## PbMgS2 (I-42d)
DFT-r2SCAN results
CBM effective mass: 0.51 mₑ